[DFT-r2SCAN] Li5Cr2H13 (space group C2/m): net spin moment = 0.1 Bohr magnetons per atom
[DFT-r2SCAN] Co3TiSe4 (space group P-4): net spin moment = 0.0 Bohr magnetons per atom
[DFT-PBE] Na2LuIO6 (space group R3): net spin moment = 0.0 Bohr magnetons per atom
[DFT-r2SCAN] Na2MnVO4 (space group Pc): net spin moment = 0.5 Bohr magnetons per atom
[DFT-r2SCAN] Ba2Mo5O8N (space group P4/mmm): net spin moment = 0.0 Bohr magnetons per atom
[DFT-r2SCAN] Rb2ThUO6 (space group P4/mmm): net spin moment = 0.0 Bohr magnetons per atom
[DFT-r2SCAN] BaZn2Ge2 (space group I4/mmm): net spin moment = 0.0 Bohr magnetons per atom
[DFT-PBE] EuOBr (space group P4/nmm): net spin moment = 2.0 Bohr magnetons per atom
[DFT-r2SCAN] TbAuGa (space group P63/mmc) (remark: 4f moments left out): net spin moment = 0.0 Bohr magnetons per atom
[HSEsol] Ag2ZrS3 (space group C2/m): net spin moment = 0.0 Bohr magnetons per atom
[r²SCAN+rVV10] MnO(OH)2 (space group P1): net spin moment = 0.0 Bohr magnetons per atom
[r²SCAN+rVV10] BaCuSeI (space group Cc): net spin moment = 0.0 Bohr magnetons per atom
[DFT-r2SCAN] GdPtPb (space group P-62m): net spin moment = 0.0 Bohr magnetons per atom
[DFT-PBE] Rb2Pb2S3 (space group C2/c): net spin moment = 0.0 Bohr magnetons per atom
[r²SCAN+U] Al3Cr2V3O12 (space group R3) (remark: the magnetic order is undecided): net spin moment = 0.1 Bohr magnetons per atom
[DFT-PBE] Na2SO4 (space group Cmcm): net spin moment = 0.0 Bohr magnetons per atom
[DFT-r2SCAN] Zr3Nb2N6 (space group C2/m): net spin moment = 0.0 Bohr magnetons per atom
[DFT-PBE] TiTa2Ru3 (space group P-3m1): net spin moment = 0.0 Bohr magnetons per atom
[DFT-r2SCAN] Mn2Hg15O3 (space group P1): net spin moment = 0.0 Bohr magnetons per atom
[DFT-r2SCAN] PuMnH8 (space group P-4n2): net spin moment = 0.5 Bohr magnetons per atom
[r²SCAN+U] SrCo2TeO6 (space group R3): net spin moment = 0.0 Bohr magnetons per atom
[DFT-r2SCAN] Y2Fe2Co15 (space group R-3m): net spin moment = 1.6 Bohr magnetons per atom
[r²SCAN+U+rVV10] CdCl2-type NiCl2 (space group R-3m): net spin moment = 0.0 Bohr magnetons per atom
[DFT-r2SCAN] ScCu4Be (space group P63mc): net spin moment = 0.0 Bohr magnetons per atom